First-principles data

compound & symmetry & system & method & remark & result \\
\hline
Ca4Ir & Pm-3m, No. 221 & Co at the Ir position (Co(Ir)), 1 out of 8 & r2SCAN & - & lattice constant a 5.588 Å; mean distance from the doped site to its 6 nearest neighbours 2.793 Å; change in volume per atom -0.313 % \\
Al5CoNi2Ru2 & P4mm, No. 99 & neutral missing Ni atom (v(Ni)) (14-fold site), 40-atom supercell, referenced to the pure elements & r2SCAN & - & defect formation energy 1.6 eV \\
O6Sr2TaTi & Fm-3m, No. 225 & La at the Sr position (La(Sr)), 1 out of 8 & PBEsol & - & density of states within about 0.4 eV of the Fermi level 0.234 states/eV per atom \\
L12 Co3V & - & Bi at the vanadium position (Bi(V)), 1 out of 8 & optB88-vdW & doubtful: it includes the strain energy of another functional's geometry & substitution energy 3.1 eV \\
galena (lead sulfide) & Fm-3m, No. 225 & Ir at the Pb position (Ir(Pb)), 1 out of 16 & PBEsol & doubtful: the moment doesn't fit the electron count, so bands are partly filled on this k-mesh & net spin moment of the cell 0.553 μB; largest spin moment on one atom 0.127 μB \\
hP12-tungsten diboride & - & Cd at the W position (Cd(W)), 1 out of 16 & r2SCAN & - & substitution energy 4.2 eV \\
half-Heusler CoSnTa & - & (110) face, 8.3 Å thick film & HSE06 & - & calculated band gap 0.4 eV \\
Ge3La2Rh4Zn & P-4m2, No. 115 & neutral Rh on the Ge site (Rh(Ge)) (4-fold site), 30-site supercell & r2SCAN+SOC & - & density of states within about 0.4 eV of the Fermi level 0.545 states/eV per atom \\
Mg4Au3In & R-3m & (10-10) surface, 4.1 Å film & HISS & - & density of states within about 0.2 eV of the Fermi level 0.382 states/eV per atom \\
Ti5MnRh4 & P4/mmm & (101) surface, 11.6 Å film & PBEsol & - & surface energy 2.7 J/m2 \\
Hf2Ir6B & Fm-3m & - & r2SCAN & - & density 19.36 g/cm³; mean distance to the nearest neighbour 2.247 Å; lattice constant a 8.050 Å; mean distance from Hf to its 12 nearest neighbours 2.847 Å \\
AgS8V4 & I-4m2, No. 119 & - & HSE06 & doubtful: it includes the strain energy of another functional's geometry & energy of formation -0.8 eV/atom \\
In2O5V & Cmcm, No. 63 & (001) face, 5.1 Å thick film & MVS & - & net moment 0.1 μB/atom \\
ZrMo2VS8 & Imm2 & Sc substituting for Mo, 1 in 4 & rVV10 & - & density of states within about 0.4 eV of the Fermi level 0.507 states/eV per atom; spin polarisation near the Fermi level 27.57 %; net spin moment of the cell 1.285 μB; largest spin moment on one atom 0.900 μB \\
AsBiHg & R3m, No. 160 & (11-20) face, 10.0 Å thick film & HSE12s+SOC & - & calculated smallest direct gap 0.657 eV \\
BaF6GaNa & P312, No. 149 & Cd at the Na position (Cd(Na)), 1 out of 6 & HSE06 & - & calculated widest gap near the Fermi level 5.815 eV; calculated gap between filled and empty levels 1.278 eV; net spin moment of the cell 1 μB; largest spin moment on one atom 0.305 μB \\
scheelite yttrium niobate & - & (001) face, 13.6 Å thick film & HSE06 & - & mean distance to the nearest neighbour 1.926 Å; distance between the film's outermost nuclei 12.81 Å; shortest distance between two atoms 1.817 Å \\
Ag3Pt & Pm-3m, No. 221 & - & r2SCAN+SOC & doubtful & density of states within about 0.4 eV of the Fermi level 0.291 states/eV per atom \\
AuAsTe & Pnma & (110) surface, 8.5 Å film & N12-SX & doubtful: this k-mesh is coarse for a metal & work function 5.0 eV \\
Ca4IrCu & C2/c & (001) surface, 5.3 Å film & vdW-DF3-opt1 & doubtful & density of states within about 0.2 eV of the Fermi level 0.698 states/eV per atom \\
Pd2CuIn & I4/mmm & neutral Cu-on-In antisite, 32-atom cell & HLE17 & doubtful: the k-mesh, or the interpolation on it, may be too coarse & density of states within about 0.4 eV of the Fermi level 0.248 states/eV per atom \\
CsBC4N4 & C2/c & Ge substituting for B, 1 in 4 & r2SCAN & - & net spin moment of the cell 1 μB; largest spin moment on one atom 0.078 μB \\
AuK3Sn4 & Pmmn, No. 59 & Sb at the Sn position (Sb(Sn)) (site 2 of 2), 1 out of 16 & r2SCAN+rVV10 & - & substitution energy 0.0 eV \\
AlInSc & P-6m2, No. 187 & (11-20) face, 9.3 Å thick film & N12-SX & doubtful & work function 4.0 eV \\
AlGaIn2S6 & C2/c, No. 15 & (010) face, 7.8 Å thick film & r2SCAN+rVV10 & - & electron affinity 4.9 eV \\
AlLa2Mg & P4/mmm, No. 123 & Zn at the Al position (Zn(Al)), 1 out of 8 & MGGAC & - & density of states within about 0.4 eV of the Fermi level 0.690 states/eV per atom \\
CaMg5Pt6 & Cmmm & Pb substituting for Mg (site 2 of 3), 1 in 15 & PBEsol & - & density of states within about 0.4 eV of the Fermi level 0.247 states/eV per atom \\
InRu3Sc4 & P4/mmm, No. 123 & Mg at the Sc position (Mg(Sc)), 1 out of 16 & r2SCAN & - & density of states within about 0.4 eV of the Fermi level 0.498 states/eV per atom \\
Ge2I6Sr & C2/m, No. 12 & - & LDA & doubtful & hole mass (harmonic mean over directions) 1.164 m_e \\
As2Ga3InSb2 & Cm, No. 8 & - & r2SCAN & - & volume 27 Å³/atom \\
RuIrNi2Al4 & R-3m & (11-20) surface, 6.2 Å film & PBEsol & - & work function 4.9 eV \\
Ni2Zn3Zr & P6/mmm, No. 191 & neutral Zr on the Zn site (Zr(Zn)), 36-site supercell & HSE06 & - & density of states within about 0.4 eV of the Fermi level 0.412 states/eV per atom \\